When the reaction MoO2Cl2 → MoO2Cl* + Cl* at a full inhibitor layer of butanethiol (bound by BuSH → C4H9S* + ½ H2; 5.7 per nm²) on 0.25 ML O(hcp)/Ru(0001) in the (2×2) phase (1.76 nm² supercell) is calculated with optB88-vdW//r2SCAN+rVV10 (remark: not checked against measurements; the inhibitors move aside, over an unknown barrier), the ΔE_rxn (separated reactants → adsorbed products) is 0.97 eV. When the reaction N-H* + Ir(MeCp)(chd) → N-Ir(chd)* + MeCpH (Ir(MeCp)(chd) = (1,3-cyclohexadiene)(methylcyclopentadienyl)iridium) on amorphous Si3N4 with 4.3 NH2 and 4.3 NH per nm² (1.16 nm² cell) is calculated with rev-vdW-DF2//r2SCAN+rVV10 (remark: not checked against measurements; includes a surface proton's move; its edge-sharing tetrahedra may be unusually reactive; one patch of a glass that a learned potential made; the slab has a lower form), the ΔE_rxn (separated reactants → adsorbed products) is 0.26 eV, the reaction energy between isolated reactants and isolated products is 0.74 eV and the ΔE_des (gaseous product) is 0.48 eV. We ran ωB97M-V//r2SCAN+rVV10 on the reaction AlH3(NMe3) → AlH3* + NMe3 (AlH3(NMe3) = trihydrido(trimethylamine)aluminium) at a full inhibitor layer of (dimethylamino)trimethylsilane (bound by SiMe3(NMe2) + H* → SiC3H9* + C2H7N; 0.7 per nm²) on amorphous SiO2 with a methylated surface, used as a model of SiOCH, having 2.8 Si-CH3 and 1.4 OH per square nanometer (1.45 nm² supercell) (remark: not checked against measurements; one patch of a glass that a learned potential made; the slab may have a lower form) and found that its ΔE_rxn (separated reactants → adsorbed products) is 0.20 eV and its reaction energy between isolated reactants and isolated products is 0.59 eV. When the reaction MoCl5 → MoCl4* + Cl* at a full inhibitor layer of benzenethiol (bound by PhSH → C6H5S* + ½ H2; 2.8 per nm²) on clean TiN(100) (1.78 nm² supercell) is calculated with optB88-vdW//r2SCAN+rVV10 (remark: not checked against measurements; the inhibitors move aside, over an unknown barrier), the ΔE_rxn (separated reactants → adsorbed products) is -2.80 eV. When the reaction Ru(tmm)(CO)3 → Ru(tmm)(CO)2* + CO* (Ru(tmm)(CO)3 = tricarbonyl(trimethylenemethane)ruthenium) at a full inhibitor layer of butanethiol (bound by BuSH → C4H9S* + ½ H2; 5.9 per nm²) on Cu(100) (clean surface) (1.01 nm² supercell) is calculated with optB88-vdW//r2SCAN+rVV10 (remark: not checked against measurements; a product has no bond to the surface, and might desorb; a surface atom is drawn up, over an unknown barrier), the ΔE_rxn (separated reactants → adsorbed products) is 1.74 eV. We ran optB88-vdW//r2SCAN+rVV10 on the reaction Ru(tmm)(CO)3 → Ru(tmm)(CO)2* + CO* (Ru(tmm)(CO)3 = tricarbonyl(trimethylenemethane)ruthenium) on Co(0001) surface with a full monolayer of hydrogen adsorbed at fcc sites (0.84 nm² supercell) (remark: not checked against measurements) and found that its reaction energy from the separated reactants to the adsorbed products, with the surface annealed is 0.41 eV. When the reaction [C6H6N]* + Hf(NO3)4 → NO3* + [C6H6N]Hf(NO3)3 at a full inhibitor layer of aniline (bound by aniline + OH* → C6H6N* + H2O; 4.2 per nm²), less one molecule per cell, on OH-terminated amorphous HfO2 (6.7 OH nm⁻²) (1.19 nm² supercell) is calculated with HSE06-D3(BJ)//r2SCAN+rVV10 (remark: not checked against measurements; one patch of a glass that a learned potential made), the reaction energy between isolated reactants and isolated products is 0.32 eV. When the reaction Hf(OtBu)4 → Hf(OtBu)3* + OtBu* (Hf(OtBu)4 = tetrakis(tert-butoxo)hafnium) on fluorine-functionalized amorphous Al2O3 at a coverage of 7.2 F/nm² (2.22 nm² supercell) is calculated with HSE06-D3(BJ)//r2SCAN+rVV10 (remark: not checked against measurements; one patch of a glass that a learned potential made; the slab has a lower form), the ΔE_rxn (separated reactants → adsorbed products) is -4.03 eV. When the reaction AlCl3 → AlCl* + Cl* + Cl* at a full inhibitor layer of butanethiol (bound by BuSH → C4H9S* + ½ H2; 5.9 per nm²) on Mo(110) (clean surface) (1.54 nm² supercell) is calculated with r2SCAN+rVV10 (remark: not checked against measurements; the inhibitors move aside, over an unknown barrier), the ΔE_rxn (separated reactants → adsorbed products) is 0.19 eV. We ran optB88-vdW//r2SCAN+rVV10 on the reaction AlEt3 → C6H14Al* + H* (by C-H scission; AlEt3 = triethylaluminium) at a full inhibitor layer of aniline (bound by aniline → C6H6N* + ½ H2; 2.7 per nm²) on W(110) (clean surface) (1.48 nm² supercell) (remark: not checked against measurements; the inhibitors move aside, over an unknown barrier) and found that its ΔE_rxn (separated reactants → adsorbed products) is -0.76 eV. When the reaction MoCl5 → MoCl4* + Cl* at a full inhibitor layer of (dimethylamino)trimethylsilane (bound by SiMe3(NMe2) + H* → SiC3H9* + C2H7N; 2.7 per nm²), less one molecule per cell, on amorphous MoO3 surface bearing 4.1 OH groups per square nanometer, a model of the native oxide on Mo metal (1.46 nm² supercell) is calculated with rev-vdW-DF2//r2SCAN+rVV10 (remark: not checked against measurements; a surface atom is drawn up, over an unknown barrier; one patch of a glass that a learned potential made), the ΔE_rxn (separated reactants → adsorbed products) is -0.71 eV. When the reaction PH2(tBu) → PH(tBu)* + H* (PH2(tBu) = (tert-butyl)phosphine) on H-covered Si0.5Ge0.5(100)-(2×1) in which both atoms of every dimer carry one H each (1.22 nm² supercell) is calculated with r2SCAN+rVV10 (remark: not checked against measurements; one random arrangement of the alloy), the ΔE_rxn (separated reactants → adsorbed products) is -0.43 eV.